Calculated properties

According to r2SCAN+rVV10, rhombohedral CuPmPBr (space group R-3m, #166) has a density of states effective mass for electrons of 1.7 m_0, a conduction-band effective DOS at room temperature of 5.7e+19 per cm³, a splitting between the lowest and second-lowest conduction bands of 0.79 eV, a mh* of 2.0 m_0, a mdh* of 3.6 m_0 and a VB effective density of states at room temperature of 1.7e+20 per cm³.
According to r2SCAN+rVV10, monoclinic C3H9N9O2 (space group P21, #4) has a density of states effective mass for electrons of 11 m_0, a conduction-band effective DOS at room temperature of 8.8e+20 per cm³, a splitting between the lowest and second-lowest conduction bands of 0.00 eV, a mh* of 18 m_0, a mdh* of 15 m_0 and a VB effective density of states at room temperature of 1.4e+21 per cm³.
At the r2SCAN level, monoclinic HgAgPS4 (space group Pc, #7) shows a density of states effective mass for electrons of 0.32 m_0, a conduction-band effective DOS at room temperature of 4.6e+18 per cm³, a splitting between the lowest and second-lowest conduction bands of 0.29 eV, a mh* of 1.0 m_0, a mdh* of 1.0 m_0 and a VB effective density of states at room temperature of 2.6e+19 per cm³.
At the r2SCAN+U level, monoclinic CePb2TlBr8 (space group P2/m, #10) shows a density of states effective mass for electrons of 11 m_0, a conduction-band effective DOS at room temperature of 9.3e+20 per cm³, an energy of the next same-spin conduction band above the lowest conduction band of 0.00 eV, a separation between Ec↑ and Ec↓ of 0.62 eV, a mdh* of 19 m_0 and a VB effective density of states at room temperature of 2.1e+21 per cm³.